Calculated properties

Crystal & Symmetry & Case & Method & Remark & ΔE_sub [eV] \\
\hline
ZrTi2TaN4 & P2/m & C substituting for N (next to 2 Ta, 3 Ti and 1 Zr), 1 in 16 & HSE06 & - & 0.79 \\
tetragonal YOCl & - & F_O, 1 in 8 & PBEsol & - & 1.99 \\
Ag2GeS3 & Cmc21, #36 & Br_S (next to 1 Ge), 1 in 24 & LDA & doubtful: it includes the strain energy of another functional's geometry & 0.25 \\
Ni2Co3CuS8 & R3m, #160 & Mn_Ni (4-fold site), 1 in 4 & r2SCAN & doubtful & -0.89 \\
In2Sc3Y3N8 & P2/m, #10 & S_N (next to 1 In, 2 Sc and 3 Y), 1 in 16 & SCAN+rVV10 & doubtful: it includes the strain energy of another functional's geometry & 0.94 \\
MgCd3Hg4Te8 & Pm & Bi substituting for Hg (site 1 of 4), 1 in 8 & PBEsol & doubtful & 1.15 \\
MgNi2P2 & I4/mmm & Pt substituting for Ni, 1 in 10 & PBEsol & - & 0.47 \\
In2S & R-3m, #166 & Cd_In (3-fold site), 1 in 16 & PBEsol & - & -0.11 \\
chalcopyrite CdGeP2 & I-42d & Bi substituting for P, 1 in 16 & r2SCAN & - & 1.22 \\
TiS3 & P21/m, #11 & Pd_Ti, 1 in 8 & HSE06 & doubtful: it includes the strain energy of another functional's geometry & 4.84 \\
Ca2TeCl2 & P-3m1 & Sb substituting for Te, 1 in 6 & PBEsol & - & 2.37 \\
ZnPd8Mg2 & P4/mmm, #123 & Pt_Pd (site 1 of 3), 1 in 32 & PBEsol & - & -0.14 \\
RbCu2VS4 & Ama2 & K substituting for Rb, 1 in 4 & r2SCAN+SOC & - & 0.16 \\
Pd7CuAs2 & I4/mmm & Pb substituting for As, 1 in 6 & AM05 & doubtful: it includes the strain energy of another functional's geometry & 1.15 \\
Y2HfIr3 & P4/mmm & Ag substituting for Ir (12-fold site), 1 in 27 & r2SCAN & - & 1.17 \\
TaNa2RbSe4 & I-42m, #121 & As_Se, 1 in 16 & HSE06 & doubtful: it includes the strain energy of another functional's geometry & 2.64 \\